| crystal | space group | system | method | volume [Å³ per atom] |
|---|---|---|---|---|
| Mo4GaSiC2 | P-6m2 | - | r²SCAN-L | 13.2 |
| monoclinic Ga<sub>3</sub>BN<sub>2</sub>As<sub>2</sub> | Pm | - | MACE-MPA-0 (machine-learned potential) | 15.0 |
| cubic Pt<sub>7</sub>Ge | Fm-3m | - | PET-OMAD-S (machine-learned potential) | 15.0 |
| Ti5In4Al | P4/mmm | - | DFT-PBEsol | 17.9 |
| monoclinic Zn<sub>6</sub>HgCdTe<sub>8</sub> | Cm | +1.5% axial strain in the [010] direction | DFT-r2SCAN | 30.4 |
| monoclinic CoPSe<sub>4</sub> | C2/m | - | r²SCAN+rVV10 | 20.0 |
| In3BP4 | R-3m | at 6 GPa | GFN1-xTB (tight binding) | 16.9 |
| rhombohedral Sr<sub>2</sub>N | R-3m | - | rev-vdW-DF2 | 29.6 |